Calculated properties

1. CaPd2Sb2 (space group P4/nmm): r2SCAN principal component of the electric field gradient at the calcium site 0.61 ×10²¹ V/m², quadrupole asymmetry parameter for calcium 0.00, magnitude of e²qQ/h at the Ca site 0.601 MHz, highest nuclear quadrupole resonance frequency of calcium 0.129 MHz
2. Pb2CaP2 (space group P63/mmc, no. 194): r2SCAN+rVV10 principal component of the electric field gradient at the phosphorus site -1.55 ×10²¹ V/m², quadrupole asymmetry parameter for phosphorus 0.00
3. MnRaSbF (space group P4/nmm, no. 129): r2SCAN+rVV10 principal component of the electric field gradient at the antimony site -3.22 ×10²¹ V/m², quadrupole asymmetry parameter for antimony 0.00, magnitude of e²qQ/h at the Sb site 42.3 MHz, highest nuclear quadrupole resonance frequency of antimony 12.7 MHz, principal component of the electric field gradient at the fluorine site 0.114 ×10²¹ V/m², quadrupole asymmetry parameter for fluorine 0.00
4. Sc6As2TeS3 (space group C2/m): r2SCAN principal component of the electric field gradient at the arsenic site 0.61 ×10²¹ V/m², quadrupole asymmetry parameter for arsenic 0.84, magnitude of e²qQ/h at the As site 4.61 MHz, highest nuclear quadrupole resonance frequency of arsenic 2.56 MHz, principal component of the electric field gradient at the tellurium site 2.43 ×10²¹ V/m², quadrupole asymmetry parameter for tellurium 0.83
5. RuPd3In4 (space group P4/mmm): r2SCAN principal component of the electric field gradient at the ruthenium site 2.08 ×10²¹ V/m², quadrupole asymmetry parameter for ruthenium 0.00, magnitude of e²qQ/h at the Ru site 23.2 MHz, highest nuclear quadrupole resonance frequency of ruthenium 6.95 MHz
6. TiCo4Ir (space group F-43m): r2SCAN principal component of the electric field gradient at the titanium site 0.00 ×10²¹ V/m², principal component of the electric field gradient at the cobalt site -4.74 ×10²¹ V/m², quadrupole asymmetry parameter for cobalt 0.00, magnitude of e²qQ/h at the Co site 48.1 MHz, highest nuclear quadrupole resonance frequency of cobalt 10.3 MHz, principal component of the electric field gradient at the iridium site 0.00 ×10²¹ V/m²
7. Cs2TeBr4Cl2 (space group I4/mmm, no. 139): r2SCAN+rVV10 principal component of the electric field gradient at the cesium site -0.74 ×10²¹ V/m², quadrupole asymmetry parameter for cesium 0.00, magnitude of e²qQ/h at the Cs site 0.061 MHz, highest nuclear quadrupole resonance frequency of cesium 0.013 MHz, principal component of the electric field gradient at the tellurium site 9.36 ×10²¹ V/m², quadrupole asymmetry parameter for tellurium 0.00
8. Ga7Ni3 (space group Im-3m, no. 229): r2SCAN principal component of the electric field gradient at the nickel site -2.43 ×10²¹ V/m², quadrupole asymmetry parameter for nickel 0.00, magnitude of e²qQ/h at the Ni site 9.53 MHz, highest nuclear quadrupole resonance frequency of nickel 4.76 MHz